Task: estimate the PBEsol result for CuSi in Immm, No. 71 (at 10 GPa).
Answer: density of electronic states g(E) within roughly 0.2 eV on either side of the Fermi level 0.246 states/eV per atom

Q: What does DD-RSH-CAM give for ullmannite-type IrSbSe?
A: The theoretical VBM–CBM gap is 1.83 eV.

Task: estimate the HSE06 result for CdIn2PbO6 in R-3.
Answer: electron effective mass m* 0.19 m_e

Task: estimate the r2SCAN+SOC result for ZnMgPtSb in F-43m, No. 216.
Answer: E<sub>form</sub> -0.15 eV per atom